DFT results

At the r2SCAN-L level, Ir3Ga2B (space group Pmm2, No. 25) shows an average DOS within approximately ±0.2 eV of the Fermi level of 0.268 states/eV per atom.